Task: estimate the r2SCAN-D4//ωB97X-D3(BJ) result for gaseous Ru(OAc)2⁺ (quartet, cation of: bis(acetato)ruthenium).
Answer: E_el(doublet) − E_el(quartet) 0.33 eV

Q: What does PBE0-D3(BJ)//ωB97X-D3(BJ) give for gaseous NbBr2 (name: niobium dibromide) (remark: the doublet is spin-contaminated, so the true gap may differ much)?
A: The E_el(doublet) − E_el(quartet) is 0.59 eV.

Q: What does r2SCAN-D4//ωB97X-D3(BJ) give for gaseous WO(OMe) (name: methoxooxotungsten) (remark: the doublet is spin-contaminated, so the true gap may differ much)?
A: The E_el(doublet) − E_el(quartet) is 0.26 eV.

Task: estimate the r2SCAN-D4//ωB97X-D3(BJ) result for gaseous FeCp(NH2)⁺ (quartet, cation of: amido(cyclopentadienyl)iron) (remark: a structure keeps a stray imaginary mode).
Answer: E_el(doublet) − E_el(quartet) 0.23 eV and ΔE_elec(sextet − quartet) 0.35 eV

Task: estimate the ωB97M-V//ωB97X-D3(BJ) result for gaseous Nb(NEt2)3⁻ (quartet, anion of: tris(diethylamido)niobium).
Answer: E_el(doublet) − E_el(quartet) 0.27 eV

Q: What does ωB97M-V//ωB97X-D3(BJ) give for gaseous Ir(OH)⁻ (quartet, anion of: hydroxoiridium) (remark: a ground state's spin is unsure)?
A: The E_el(doublet) − E_el(quartet) is 0.02 eV.

Task: estimate the r2SCAN-D4//ωB97X-D3(BJ) result for gaseous MoCp2(OMe)2⁻ (quartet, rearranged, anion of: bis(cyclopentadienyl)dimethoxomolybdenum) (remark: a ground state's spin is unsure).
Answer: E_el(doublet) − E_el(quartet) 0.10 eV

Q: What does r2SCAN-D4//ωB97X-D3(BJ) give for gaseous RhOI⁺ (quartet, cation of: iodooxorhodium) (remark: the doublet is spin-contaminated, so the true gap may differ much; a ground state's spin is unsure)?
A: The E_el(doublet) − E_el(quartet) is 0.12 eV.

Task: estimate the ωB97M-V//ωB97X-D3(BJ) result for gaseous RhF6 (name: rhodium hexafluoride) (remark: the doublet is spin-contaminated, so the true gap may differ much).
Answer: E_el(doublet) − E_el(quartet) 0.48 eV

Q: What does r2SCAN-D4//ωB97X-D3(BJ) give for gaseous CoOF⁺ (quartet, cation of: fluorooxocobalt) (remark: the doublet is spin-contaminated, so the true gap may differ much; a ground state's spin is unsure)?
A: The E_el(doublet) − E_el(quartet) is 0.61 eV.

Q: What does B2GP-PLYP-D3(BJ)//ωB97X-D3(BJ) give for gaseous VO(OiPr)⁻ (quartet, anion of: isopropoxooxovanadium) (remark: the doublet is spin-contaminated, so the true gap may differ much)?
A: The E_el(doublet) − E_el(quartet) is 0.41 eV.

Q: What does B2GP-PLYP-D3(BJ)//ωB97X-D3(BJ) give for gaseous Zr(MeCp)2⁻ (quartet, anion of: bis(methylcyclopentadienyl)zirconium)?
A: The E_el(doublet) − E_el(quartet) is 0.29 eV.

Q: What does ωB97M-V//ωB97X-D3(BJ) give for gaseous Ir(O)H⁺ (quartet, cation of: hydridooxoiridium) (remark: the doublet is spin-contaminated, so the true gap may differ much)?
A: The E_el(doublet) − E_el(quartet) is 0.34 eV.

Task: estimate the PBE0-D3(BJ)//ωB97X-D3(BJ) result for gaseous RhCp(OH2)⁻ (quartet, in loosely held pieces, anion of: aqua(cyclopentadienyl)rhodium).
Answer: E_el(doublet) − E_el(quartet) 0.24 eV

Task: estimate the r2SCAN-D4//ωB97X-D3(BJ) result for gaseous RhMeF2⁺ (quartet, cation of: difluoro(methyl)rhodium) (remark: the doublet is spin-contaminated, so the true gap may differ much).
Answer: E_el(doublet) − E_el(quartet) 0.41 eV

Q: What does PBE0-D3(BJ)//ωB97X-D3(BJ) give for gaseous WH4⁻ (quartet, anion of: tungsten tetrahydride) (remark: the doublet is spin-contaminated, so the true gap may differ much)?
A: The E_el(doublet) − E_el(quartet) is 0.39 eV.

Q: What does PBE0-D3(BJ)//ωB97X-D3(BJ) give for gaseous MoO⁺ (quartet, cation of: molybdenum monoxide) (remark: a ground state's spin is unsure)?
A: The E_el(doublet) − E_el(quartet) is 0.23 eV.

Q: What does PBE0-D3(BJ)//ωB97X-D3(BJ) give for gaseous Ru(OAc) (name: (acetato)ruthenium)?
A: The E_el(doublet) − E_el(quartet) is 0.43 eV.

Task: estimate the B2GP-PLYP-D3(BJ)//ωB97X-D3(BJ) result for gaseous Co(MeCp)⁺ (quartet, cation of: (methylcyclopentadienyl)cobalt) (remark: the doublet is spin-contaminated, so the true gap may differ much).
Answer: E_el(doublet) − E_el(quartet) 0.19 eV

Task: estimate the ωB97M-V//ωB97X-D3(BJ) result for gaseous WOCl (name: chlorooxotungsten) (remark: the doublet is spin-contaminated, so the true gap may differ much).
Answer: E_el(doublet) − E_el(quartet) 0.44 eV

Task: estimate the ωB97M-V//ωB97X-D3(BJ) result for gaseous Mo(CO)2(N2)⁺ (quartet, cation of: dicarbonyl(dinitrogen)molybdenum) (remark: a ground state's spin is unsure).
Answer: E_el(doublet) − E_el(quartet) 0.14 eV

Q: What does r2SCAN-D4//ωB97X-D3(BJ) give for gaseous NbOF⁻ (quartet, anion of: fluorooxoniobium) (remark: the doublet is spin-contaminated, so the true gap may differ much; a ground state's spin is unsure)?
A: The E_el(doublet) − E_el(quartet) is 0.23 eV.

Q: What does r2SCAN-D4//ωB97X-D3(BJ) give for gaseous Ru(PhEt)⁻ (quartet, anion of: (ethylbenzene)ruthenium) (remark: the doublet is spin-contaminated, so the true gap may differ much)?
A: The E_el(doublet) − E_el(quartet) is 0.46 eV.

Q: What does ωB97M-V//ωB97X-D3(BJ) give for gaseous MoF2(NH2) (name: amidodifluoromolybdenum) (remark: the doublet is spin-contaminated, so the true gap may differ much)?
A: The E_el(doublet) − E_el(quartet) is 0.53 eV.

Q: What does PBE0-D3(BJ)//ωB97X-D3(BJ) give for gaseous W(NtBu)⁺ (quartet, cation of: (tert-butylimido)tungsten) (remark: the doublet is spin-contaminated, so the true gap may differ much)?
A: The E_el(doublet) − E_el(quartet) is 0.62 eV.

Q: What does PBE0-D3(BJ)//ωB97X-D3(BJ) give for gaseous IrS (name: iridium monosulfide) (remark: the doublet is spin-contaminated, so the true gap may differ much)?
A: The E_el(doublet) − E_el(quartet) is 0.47 eV.

Q: What does B2GP-PLYP-D3(BJ)//ωB97X-D3(BJ) give for gaseous ReO (name: rhenium monoxide) (remark: the doublet is spin-contaminated, so the true gap may differ much; a ground state's spin is unsure; lacks the spin-orbit correction)?
A: The E_el(doublet) − E_el(quartet) is 0.04 eV.

Q: What does PBE0-D3(BJ)//ωB97X-D3(BJ) give for gaseous Ti(OMe) (name: methoxotitanium) (remark: the doublet is spin-contaminated, so the true gap may differ much; a ground state's spin is unsure)?
A: The E_el(doublet) − E_el(quartet) is 0.20 eV.

Q: What does B2GP-PLYP-D3(BJ)//ωB97X-D3(BJ) give for gaseous ReI5⁺ (quartet, rearranged, cation of: rhenium pentaiodide) (remark: the doublet is spin-contaminated, so the true gap may differ much; a ground state's spin is unsure)?
A: The E_el(doublet) − E_el(quartet) is 0.01 eV.

Q: What does r2SCAN-D4//ωB97X-D3(BJ) give for gaseous MoCpMe2 (name: (cyclopentadienyl)dimethylmolybdenum) (remark: a ground state's spin is unsure)?
A: The E_el(doublet) − E_el(quartet) is 0.17 eV.

Q: What does PBE0-D3(BJ)//ωB97X-D3(BJ) give for gaseous Co(NMe2)⁻ (quartet, anion of: (dimethylamido)cobalt) (remark: the doublet is spin-contaminated, so the true gap may differ much)?
A: The E_el(doublet) − E_el(quartet) is 0.46 eV.

Q: What does PBE0-D3(BJ)//ωB97X-D3(BJ) give for gaseous W(OMe)2⁻ (quartet, anion of: dimethoxotungsten) (remark: the ion is at best metastable)?
A: The E_el(doublet) − E_el(quartet) is 0.23 eV.